Compound & Symmetry & Theory & Result \\
\hline
Cs2PtICl3 & Amm2 & r²SCAN+rVV10 & mh* (∥ a) 1.8 m0; hole effective mass along c 20 m0; hole mass along the b-axis 37 m0 \\
CuCr2(P2O7)2 & P2_1/c & r²SCAN+U & elastic constant C11 168 GPa; elastic constant C12 54.4 GPa; elastic constant C13 20.2 GPa; elastic constant C22 128 GPa; elastic constant C23 10.0 GPa; elastic constant C33 181 GPa \\
CsMgUBr6 & P-31c & HSE & max abs(m) in U atomic spheres 2.79 Bohr magnetons \\
Hf-Pd-Ga compound Hf2PdGa & P4/mmm & r²SCAN & electronic density of states at the Fermi level N(EF) 0.62 per eV per atom \\
neptunium titanium iodide NpTiI6 & P-31m & r²SCAN+U+rVV10 shifted to the HSE06 gap & calculated offset of the absorption onset above the band gap 0.28 eV; E_onset (direct absorption, α = 10/μm) 2.26 eV; absorption coefficient at 589 nm from direct transitions 0.00 per μm; ideal PCE at 0.5 μm absorber thickness (direct transitions only) 15.3 % \\
Y3ZrN4 & Cmmm & r²SCAN & electric field gradient Vzz at Zr -2.03 ×10²¹ V/m²; (Vxx − Vyy)/Vzz at the Zr site 0.58; Zr quadrupolar coupling magnitude 8.62 MHz; maximum zirconium nuclear quadrupole resonance (NQR) frequency 2.45 MHz \\
cerium nickel phosphide CeNiP & P6_3/mmc & r²SCAN & volume-specific absorption cross-section σ_abs/V of a small sphere in H₂O (400–700 nm) 17 μm²/μm³; volume-specific absorption cross-section σ_abs/V of a small sphere in H₂O (700–1350 nm) 4.3 μm²/μm³ \\
bismuth nickel manganese oxide Bi2NiMnO6 & P2_1/c & r²SCAN+U & me* 0.73 m0 \\
Ba-Sr-Au compound BaSr2Au6 & P6/mmm & r²SCAN & DOS at the Fermi level (SOC included) 0.32 per eV per atom \\
titanium niobium oxide TiNb2O7 & Cm & r²SCAN & n-type DOS effective mass 1.5 m0; effective DOS Nc (T = 300 K) 4.4e+19 cm^-3; ΔE to next CB 0.19 eV; mh* 13 m0; mh* (DOS) 10 m0; effective valence band density of states (300 K) 8.4e+20 cm^-3 \\
AgBiTe2 & R-3m & r²SCAN+rVV10 & mean atoms-in-molecules (AIM) basin volume for Ag 20.9 Å³; mean atoms-in-molecules (AIM) basin volume for Bi 26.7 Å³; mean atoms-in-molecules (AIM) basin volume for Te 34.2 Å³ \\
La2Cu4Sn3Ge & P-4m2 & r²SCAN & calculated band gap with SOC 0.00 eV \\